Calculations on the gas-phase dissociative electron attachment e⁻ + Te(iPr) → Te + iPr⁻ with B2GP-PLYP-D3(BJ)//ωB97X-D3(BJ) (remark: not checked against measurements; a structure keeps a stray imaginary mode) yield a 0 K thermochemical threshold energy of 2.39 eV.
Calculations on the gas-phase ion-pair formation e⁻ + InH2(NiPr2) → InH(NiPr2)⁺ + H⁻ + e⁻ with B2GP-PLYP-D3(BJ)//ωB97X-D3(BJ) (remark: not checked against measurements) yield a 0 K thermochemical threshold energy of 8.23 eV.
With ωB97M-V//ωB97X-D3(BJ), we obtain for electron-impact ion-pair formation from gas-phase MoF<sub>5</sub>(NCO) yielding MoF<sub>5</sub>⁺ and NCO⁻ (remark: not checked against measurements) a 0 K thermochemical threshold energy of 8.93 eV.
Calculations on the gas-phase dissociative ionization e⁻ + TeHMe → TeMe⁺ + H + 2 e⁻ with CCSD(T)//ωB97X-D3(BJ) (remark: not checked against measurements) yield a 0 K thermochemical threshold energy of 11.02 eV.
With r2SCAN-D4//ωB97X-D3(BJ), we obtain for the gas-phase ion-pair formation e⁻ + iPrNH2 → iPr⁺ + NH2⁻ + e⁻ (parent molecule: isopropylamine) (remark: not checked against measurements) a 0 K thermochemical threshold energy of 10.11 eV.
Calculations on the gas-phase dissociative ionization e⁻ + AlMe2(OH) → AlMe2 + OH⁺ + 2 e⁻ with CCSD(T)//ωB97X-D3(BJ) (remark: not checked against measurements) yield a 0 K thermochemical threshold energy of 18.59 eV.
Calculations on the gas-phase electron-impact dissociative ionization e + TeBr<sub>4</sub> → TeBr<sub>3</sub>⁺ + Br + 2e with r2SCAN-D4//ωB97X-D3(BJ) (remark: not checked against measurements) yield a 0 K thermochemical threshold energy of 9.55 eV.
Calculations on the gas-phase ion-pair formation e⁻ + Al(CH2Ph)Cl2 → Al(CH2Ph)Cl⁺ (rearranged) + Cl⁻ + e⁻ with PBE0-D3(BJ)//ωB97X-D3(BJ) (remark: not checked against measurements) yield a 0 K thermochemical threshold energy of 7.85 eV.